Calculated properties

Formula & Method & Remark & Result \\
\hline
cubic NaCl(100) with a monoclinic Ta2O5(110) overlayer & r²SCAN+rVV10 with HSE06 band edges & - & valence band offset (Ta2O5 relative to NaCl) 0.974 eV; conduction band offset (Ta2O5 relative to NaCl) -1.03 eV \\
MoTe2 on MoTeS & HSE06 with r²SCAN's spin-orbit shift & - & calculated bandgap of MoTeS 1.49 eV; calculated bandgap of MoTe2 1.37 eV \\
film of orthorhombic Sr2Sn(101) on TiO2(101) [P42/mnm], fit 2 & r²SCAN+rVV10 & - & ideal work of separation (W_sep) 1.59 J/m^2; minimum distance across the interface d_min 2.27 angstrom; dipole-induced potential shift at the interface -1.71 eV \\
film of tetragonal Mn2Au(001) on fcc Pd(111), fit 2 & r²SCAN+rVV10 & - & ideal work of separation (W_sep) 4.10 J/m^2; minimum distance across the interface d_min 2.35 angstrom; interfacial contact potential -1.38 eV \\
P4mm BaTiO3(110) on Pbcm CaNb2O4(100) & r²SCAN+rVV10 with HSE06 band edges & - & valence band offset (BaTiO3 relative to CaNb2O4) -2.72 eV; conduction band offset (BaTiO3 relative to CaNb2O4) -1.52 eV \\
NbS2/1L-GaTe & r²SCAN+rVV10 & - & work of adhesion W_adh for rigid separation 0.292 J/m^2; vertical distance between the monolayer and the surface 3.39 angstrom; contact work function 6.29 eV; shift of the vacuum level caused by the 2D overlayer -1.07 eV \\
I-42m Cu2CdSiTe4(103) on P63mc GaN(10-10) & r²SCAN+rVV10 with HSE06 band edges & - & valence band offset (Cu2CdSiTe4 relative to GaN) 1.39 eV; conduction band offset (Cu2CdSiTe4 relative to GaN) -0.667 eV \\
F-43m AlAs(110) on Pnma Sb2S3(100) & r²SCAN+rVV10 & - & ideal work of separation (W_sep) 0.401 J/m^2; minimum distance across the interface d_min 2.41 angstrom; dipole-induced potential shift at the interface 0.735 eV \\
monoclinic perovskite BiScO3 & r²SCAN & - & calculated density 7.28 g/cm³; E_compound − E_competing phases 25 meV atom⁻¹; cohesive energy 5.51 eV/atom \\
film of cubic KCl(100) on tetragonal CuGaS2(110), fit 2 & r²SCAN+rVV10 & - & ideal work of separation (W_sep) 0.252 J/m^2; minimum distance across the interface d_min 2.42 angstrom; dipole-induced potential shift at the interface -1.79 eV \\
AgMg(110) bonded to orthorhombic perovskite-structured LaScO3(100) & r²SCAN+rVV10 & this method failed a lab check: a work of adhesion's change between two substrates & separation work 1.18 J/m^2; work of adhesion W_ad (at most 2γ_metal) 1.18 J/m^2; equilibrium wetting angle θ_eq 85.2 deg \\
Pbcn FeAl3Si2(100) on P-4m2 CdZnTe2(112) [zincblende (110)] & r²SCAN+rVV10 with HSE06 band edges & this method failed a lab check: a barrier's change between two metals on one substrate & barrier height Φ_Bn 0.500 eV; barrier height Φ_Bp 1.03 eV \\